{"formula": "Mg2Hg2ZnSe5", "sg": "I-4m2, tetragonal", "xc": "DFT-PBEsol", "hole effective mass mh* harmonically averaged over directions [m₀]": 0.179}
{"formula": "NbReSe4", "case": "sheet", "xc": "DFT-r2SCAN", "ionization energy [eV]": 5.5}
{"formula": "ScICl", "sg": "C2/m", "xc": "HSE06+D3(BJ)", "mean density of states in a window of roughly ±0.4 eV centred on EF [states/eV per atom]": 0.558}
{"formula": "C4H7I2NS2", "sg": "Cc, monoclinic", "case": "P = 5 GPa", "xc": "r2SCAN+D3(BJ)", "remark": "without LO-TO splitting", "highest-frequency Γ mode without LO–TO splitting [cm⁻¹]": 3241}
{"formula": "SrAuSn2", "sg": "Cmcm, orthorhombic", "case": "+1% uniaxial deformation along [100]", "xc": "vdW-DF3-opt1", "mean density of states in a window of roughly ±0.2 eV centred on EF [states/eV per atom]": 0.360}
{"formula": "InTaP2O8", "sg": "C2/m", "xc": "DFT-PBEsol", "remark": "doubtful", "hole effective mass mh* harmonically averaged over directions [m₀]": 2.365}
{"formula": "W5Si3", "sg": "I4/mcm", "case": "at 12 GPa", "xc": "DFT-r2SCAN", "cell volume per atom [A^3/atom]": 14}
{"formula": "InGeP", "sg": "P6_3mc, hexagonal", "case": "-3% equibiaxial strain in (11-20)", "xc": "WC", "mean density of states in a window of roughly ±0.2 eV centred on EF [states/eV per atom]": 0.372}